With rev-vdW-DF2//r2SCAN+rVV10, we obtain for the removal of one surface atom as RuCl3(g) on Ru(0001) + 4.0 Cl/nm² (adsorbed on the bare surface) (lateral cell area of 0.76 nm²) (remark: not checked against measurements; an upper bound) a removal energy (at the easiest site found, with any ligands taken from the surface) of 9.35 eV. Calculations on a freestanding (111)-oriented Hf0.5Zr0.5O2 thin film 5 cation layers thick, cut from the ferroelectric orthorhombic Pca2_1 phase (pristine surfaces, applied biaxial strain +3%, c-axis polarization, Hf and Zr occupying alternate cation planes) with one-shot HSE06 on r2SCAN+rVV10 orbitals and geometries (remark: not checked against measurements) yield an energy of the equally strained crystal that it was cut from relative to the bulk monoclinic (P21/c) phase without strain of 123.8 meV per cation. Calculations on F_i in a-In-Ga-Zn-O (In:Ga:Zn = 2:3:1) (fluoride site in the -1 state, F–cation distances 2.14 Å (Zn), 2.20 Å (In), 2.29 Å (In), EF at the CB edge, vs. ½F2) with HISS (remark: a learned potential made the glass; not checked against measurements; one site in one model) yield a formation energy (charge -1) of -4.21 eV. With LAK on r2SCAN geometries, we obtain for an H atom (neighbours Ga at 1.58 Å (which has 3 O), Zn at 1.96 Å (3 O); nearest O at 2.79 and 2.85 Å) at an O vacancy holding one H (charge -1; as H on metal; the missing O was bonded to 1 In, 1 Ga and 1 Zn; nearest metals Zn at 1.6 Å, Ga at 2.0 Å, In at 2.5 Å, Ga at 3.2 Å and Zn at 3.7 Å) in amorphous InGaZnO4 of low density (4.75 g/cm³) (remark: such values missed their lab check, which had only other elements; a learned potential made the glass; metals trap two of the electrons, and in HSE06 such forms are almost never as stable as charge +1) a quadrupole coupling C_Q of ²H of 0.087 MHz and a field-gradient asymmetry η of 0.08. Calculations on Ru at the bcc Mo Σ9 (221)[1-10] symmetric tilt GB (one solute per 0.89 nm² of GB, occupying the Mo site that is most compressed) with DFT-r2SCAN (remark: this method missed its lab check) yield a segregation energy from a substitutional site in bulk Mo (negative if bound) of -1.43 eV. With r2SCAN+rVV10, we obtain for a free-standing (110) slab of monoclinic (P21/c) HfO2 with 8 cation layers (1 O per face in a 38 Å² surface unit cell, each replaced with 2 F) (remark: not checked against measurements) a surface energy (mean of both faces, relative to the crystal and free HF and H2O at 0 K) of 0.64 J/m², an energy relative to the bulk monoclinic (P21/c) phase and free HF and H2O at 0 K of 189.2 meV per cation, an energy change from the bare film (per O replaced by 2 F, taking up HF and giving off H2O, negative if favorable) of -2.979 eV, a magnitude of the difference between its faces' vacuum levels of 0.00 eV and a change in ionisation energy from the bare film (from the bulk band edge, mean of both faces) of 2.29 eV. With r2SCAN+rVV10, we obtain for the band of the bend of OH bonded to Si (the highest in wavenumber of 3 such; one mode per cell) at the reacting site after the step O-H* + Hf(NEtMe)4 → O-Hf(NEtMe)3* + HNEtMe on amorphous SiO2 with 4.1 OH/nm² (lateral cell size 1.5 nm²) (remark: not checked against measurements; one small patch, and a learned potential made the glass; the product may have lower forms) an infrared intensity (per cell, field normal to the surface) of 16 km/mol. With HISS, we obtain for N on O's site in amorphous In-Ga oxide (In:Ga = 2:1) (at an O site originally bonded to In at 2.08 Å, In at 2.14 Å, In at 2.15 Å, In at 2.40 Å, Fermi level at the conduction band minimum, against ½N2 and ½O2) (remark: a learned potential made the glass; not checked against measurements, and a related check on crystals missed; one site in one model) a formation energy (charge +1) of 6.73 eV and a formation energy (charge -1) of 3.92 eV. Calculations on WSi2 (I4/mmm) (C11b structure, in shear on (110) along [1-11], other stresses relaxed) with DFT-PBEsol (remark: the same calculation in r2SCAN missed its lab check) yield an ideal shear strength (first peak of the true stress) of 28.6 GPa. Calculations on the etch step (*Ge)(*Si)SiCl2 + Cl2(g) → (*Si)SiCl3 + *GeCl (Cl2 breaking the Si-Ge back bond; once the site has reacted with 1 Cl2; Ge in place of one of the site's Si neighbours) on Si(100)-(2×1) slab fully Cl-capped at the dimers, one Cl per dimer atom (lateral cell area of 1.18 nm²) with transition-state theory on rev-vdW-DF2//r2SCAN+rVV10 (remark: r2SCAN+rVV10 missed its lab check on barriers; a lower path may exist; includes the strain of a crowded layer) yield a log10 of the rate of crossing the barrier in s⁻¹ (from the gas at 1 Torr, per free site, 25 °C) of -3.9, a log10 of the rate of crossing the barrier in s⁻¹ (from the gas at 1 Torr, per free site, 250 °C) of -1.2, a log10 of the rate of crossing the barrier in s⁻¹ (from the gas at 1 Torr, per free site, 600 °C) of 0.4 and a log10 of the rate constant of crossing the barrier in s⁻¹ (from the adsorbed state, 25 °C) of 4.1. Calculations on HfI4 adsorbed on a full inhibitor layer of acetylacetone (enol) (bound by Hacac → C5H7O2* + ½ H2; 2.7 per nm²), less one molecule per cell, on clean W(110) surface (lateral cell area: 1.48 nm²) with transition-state theory on r2SCAN+rVV10 (remark: not checked against measurements; with estimated vibrations) yield a Arrhenius activation energy of molecular desorption (250 °C) of 3.65 eV, a log10 of the prefactor of molecular desorption in s⁻¹ (250 °C) of 18.8, a log10 of the rate constant of molecular desorption in s⁻¹ (150 °C) of -24.7, a log10 of the rate constant of molecular desorption in s⁻¹ (250 °C) of -16.4 and a log10 of the rate constant of molecular desorption in s⁻¹ (350 °C) of -10.7. With DFT-HSE06, we obtain for t-phase HfO2 (P42/nmc) with 6.25% Al (cation-site basis) and 1.56% compensating O vacancies (O-site basis) (fully relaxed, single Hf30Al2O63 SQS) (remark: not checked against measurements; the tetragonal cell is distorted, and is tetragonal only on average) a calculated band gap (counting any defect levels) of 5.92 eV. With PBEsol + Landauer transport, we obtain for OsAl (CsCl type) (1 0 0) APB, Os-rich, displacement vector 1/2[1 -1 1] (remark: the same calculation in r2SCAN missed its lab check on pure metals' clean boundaries) a specific resistance of 4.05 fΩ m², a mean electron reflection probability of 83.6 % and a Landauer conductance per area of 0.2064 ×10¹⁵ S/m². Calculations on C on Al's site in wurtzite AlN (P63mc) (charge 0, spin 1/2, about Cs symmetry, nucleus: Al with 4 N at 1.85 to 1.99 Å, 3.06 Å from the atom with the most spin, mean of 2 alike) with PBEsol on HSE06 geometries (remark: the isotropic part lacks core polarization) yield an isotropic ²⁷Al hyperfine coupling a of 17.7 MHz and an axial ²⁷Al hyperfine coupling b (A∥ = a + 2b) of 1.44 MHz. Calculations on the As_Cd defect in zinc-blende CdS with DD-RSH-CAM + a hydrogenic model with r2SCAN's band mass yield a transition level above valence band (+1/0) of 2.65 eV and a transition level below conduction band (+1/0) of 0.03 eV. With ωB97M-V/SMD//B3LYP-D4 with no outer waters, we obtain for aqueous-phase [Sc(C2O4)(H2O)5]+ (capped trigonal prismatic, singlet, ligand bound by 2 carboxyl O; ligand, in any protonation state: oxalate) a Wiberg bond order from Sc to the ligand's carboxyl O of 0.45, a lowest Wiberg bond order from Sc to water of 0.29 and a highest Wiberg bond order from Sc to water of 0.36. With r2SCAN+rVV10, we obtain for Hf(NEtMe)4 adsorbed on TiN(111), with a full layer of O in the places of the next N (coverage 0.68 per nm², intact) (remark: not checked against measurements; an idealized termination; a bond of the surface opens) an adsorption energy (negative if bound) of -2.08 eV. Calculations on wurtzite ZnO with 16.7% Cd on the cation sublattice (fully relaxed, single Zn40Cd8O48 SQS, single domain) with DFT-HSE06 (remark: not checked against measurements) yield an elastic constant C11 of 196 GPa, an elastic constant C12 of 116 GPa, an elastic constant C13 of 102 GPa, an elastic constant C33 of 196 GPa and an elastic constant C44 of 38 GPa. With r2SCAN on r2SCAN+rVV10 geometries, we obtain for a C atom (in C3H7Cl2Si; bonded to 2 H and 2 C) of the adsorbed product of the step N-H* + Si(nPr)Cl3 → N-Si(nPr)Cl2* + HCl on β-Si3N4(0001) with 6.0 NH2 and 6.0 NH per nm² (coverage 0.67 per nm²) (remark: the product may have lower forms) a Bader charge of C (ground state) of 0.03 e, a Bader charge of C (with the core hole, counting its charge) of -1.10 e and an adsorbate's gain of Bader electrons with the core hole (which overstates the charge transfer) of 0.09. Calculations on the N_i defect in VSi2 (P6222, #180) with RPBE + defect scattering theory (remark: not checked against measurements; only the initial slope, as a whole at.% may add far less) yield a residual resistivity in the dilute limit (averaged over directions) of 51.0 μΩ cm per at.%. Calculations on C on O's site next to Si on Al's site in α-Al2O3 (R-3c) (charge -3, C1 symmetry) with RPBE at r2SCAN's lattice yield a bond length C-Si (at the defect) of 1.708 Å. With rev-vdW-DF2, we obtain for RhCl2 adsorbed on Rh(211) with a precoverage of 5.6 CO nm⁻² (simulation cell of 1.07 nm² in the surface plane) (remark: this method missed its lab check on clean surfaces) a formation energy (against Rh(s), HCl(g) and H2(g)) of -1.94 eV and a change in adsorption energy from the clean surface (positive if weaker) of 0.48 eV. Calculations on an O atom (bonded to 1 Si at 1.59 Å and 1 Y at 2.17 Å with an angle of 139°; 0.5 Å into the amorphous SiO2 from the interface) in a stack of amorphous SiO2 with an amorphous Y2O3 overlayer with r2SCAN ΔSCF on HSE06 geometries (remark: atoms' shifts narrowly missed their lab check; one small model of the interface; includes this model's interface dipole) yield a core-level O 1s binding-energy shift (relative to the mean line inside the amorphous Y2O3) of 1.06 eV. With ωB97X-D3(BJ), we obtain for gaseous Al(OMe)2 (name: dimethoxoaluminium) a zero-point energy of 2.292 eV. Calculations on an O atom (bonded to 4 Zn at 1.89 to 1.96 Å) in amorphous Ga-Zn-O with Ga:Zn = 1:5 (no defects, quench #1) with LAK on r2SCAN geometries (remark: such values missed their lab check; a learned potential made the glass) yield a quadrupole coupling C_Q of ¹⁷O of -1.20 MHz. With B2GP-PLYP-D3(BJ)//ωB97X-D3(BJ), we obtain for the gas-phase electron-impact dissociative ionization e + WH2F3 → WHF3⁺ + H + 2e (remark: not checked against measurements) a thermochemical threshold energy at 0 K of 10.69 eV. With DFT-r2SCAN, we obtain for wurtzite Al0.67Sc0.33N with 4.17% In on the cation sublattice (fully relaxed, single Al30Sc16In2N48 SQS, single domain) (remark: not checked against measurements) a piezoelectric constant e33 of 2.37 C/m², a piezoelectric constant e31 of -0.70 C/m², a piezoelectric constant e15 of -0.24 C/m² and a piezoelectric constant e31,f of a clamped film of -2.17 C/m². Calculations on the isolated neutral Li–Pd diatomic system (sign convention: + for a positive Pd end, state: lowest found) with scalar-relativistic r2SCAN yield a dipole moment (0.8 Å apart) of -2.05 D, a dipole moment (0.9 Å apart) of -2.75 D, a dipole moment (1 Å apart) of -3.06 D, a dipole moment (1.1 Å apart) of -3.06 D, a dipole moment (1.2 Å apart) of -2.94 D and a dipole moment (1.3 Å apart) of -2.80 D. With RPBE//r2SCAN+rVV10, we obtain for the reaction Zn* + 2 F* + 2 Htfac(g) → Zn vacancy + Zn(tfac)2(g) + 2 HF(g) (tfac = trifluoroacetylacetonate) at a top Zn atom (originally bonded to 4 F and 1 O) on fluorinated wurtzite ZnO(10-10) with 11.9 F/nm² (lateral cell area of 1.34 nm²) (remark: r2SCAN+rVV10 missed its lab check on which materials etch; the surface is metastable, as it has a lower form) an overall reaction energy per atom removed of 0.84 eV. Calculations on an isolated pair of neutral Tc and Cs atoms (lowest electronic state found) with scalar-relativistic r2SCAN yield a highest occupied orbital energy (0.35 Å apart) of -4.68 eV, a highest occupied orbital energy (0.4 Å apart) of -3.72 eV, a highest occupied orbital energy (0.45 Å apart) of -4.63 eV, a highest occupied orbital energy (0.5 Å apart) of -5.62 eV, a highest occupied orbital energy (0.6 Å apart) of -3.46 eV and a highest occupied orbital energy (0.7 Å apart) of -3.31 eV.